First-principles data

When magnesium-site osmium (Os_Mg) in B1 MgO (charge -1, spin 1/2, about D4h symmetry, nucleus: Mg with 6 O at 2.08 to 2.13 Å, 2.94 Å from the atom with the most spin, mean of 4 alike) is calculated with HSE06 (remark: the isotropic part lacks core polarization), the ²⁵Mg isotropic hyperfine coupling constant is -0.29 MHz and the b(²⁵Mg) = (A∥ − a)/2 is -0.14 MHz.
We ran r2SCAN on HSE06 geometries on the boron–magnesium complex (B_Al–Mg_Al) in wurtzite AlN (charge 0, spin 1/2, about Cs symmetry, nucleus: Mg with 4 N at 2.02 to 2.12 Å, part of the defect, 3.08 Å from the atom with the most spin) (remark: the isotropic part lacks core polarization) and found that its ²⁵Mg isotropic hyperfine coupling constant is -0.11 MHz and its b(²⁵Mg) = (A∥ − a)/2 is -0.10 MHz.
We ran PBEsol on HSE06 geometries on Mg on C's site next to N on C's site in C (Fd-3m) (charge 0, spin 1/2, about Cs symmetry, nucleus: Mg with 1 N at 1.80 Å and 11 C at 1.84 to 2.57 Å, part of the defect, 1.87 Å from the atom with the most spin) (remark: not a gapped ground state in this method; the isotropic part lacks core polarization) and found that its ²⁵Mg isotropic hyperfine coupling constant is 4.40 MHz and its b(²⁵Mg) = (A∥ − a)/2 is -5.48 MHz.
We ran HSE06 on the gallium–magnesium complex (Ga_Al–Mg_Al) in alpha-Al₂O₃ (charge 0, spin 1/2, about C1 symmetry, nucleus: Mg with 6 O at 1.94 to 2.07 Å, part of the defect, 2.02 Å from the atom with the most spin) (remark: the isotropic part lacks core polarization) and found that its ²⁵Mg isotropic hyperfine coupling constant is 2.02 MHz and its b(²⁵Mg) = (A∥ − a)/2 is -0.34 MHz.